gaseous Ru(NH2)(hfac)(CO)2⁻, doublet, anion of: amidodicarbonyl(hexafluoroacetylacetonato)ruthenium | ωB97X-D3(BJ) | Ru–N interatomic distance: 2.028 Å | center-to-ligand d_min(Ru–O): 2.172 Å | longest Ru(center)–O(ligand) distance: 2.418 Å | center-to-ligand d_min(Ru–C): 1.828 Å | longest Ru(center)–C(ligand) distance: 1.882 Å | bond angle ∠(C–Ru–C): 91 deg